Simulation summary

In₃Ga₃SeTe₅ (Cm), neutral Ga_In defect (site 1 of 3), 36-atom cell, from the pure elements by r2SCAN+D3(BJ) -> formation energy 0.07 eV